DFT results

At the r²SCAN level, CsTl(BH4)2 in R-3m, no. 166 shows an elastic constant (C11) of 24.8 GPa, an elastic constant (C12) of 10.1 GPa, an elastic constant (C13) of 11.5 GPa, an elastic constant (C33) of 18.8 GPa, an elastic constant (C44) of 10.4 GPa and an elastic constant (C14) of 5.1 GPa.
At the r²SCAN level, Sr2InIrO6 in P21/c shows an elastic constant (C46) of 0.5 GPa.